DFT results

According to HSE06, a F–Zr defect pair (F_i–Zr_In) in bixbyite In2O3 (charge +1, spin 1/2, on the In site with 6 O at a mean 2.19 Å, about C1 symmetry, nucleus: In with 6 O at 2.11 to 2.22 Å, 4.67 Å from the atom with the most spin) (remark: a lower, rearranged state exists) has a quadrupole coupling eQVzz/h of ¹¹⁵In of -105 MHz, a field-gradient asymmetry η of 0.87, a net spin on the atom (in its Voronoi cell) of 0.000 electrons, a net s spin on the atom (in its PAW sphere) of -0.001 electrons and a net d spin on the atom (in its PAW sphere) of 0.001 electrons.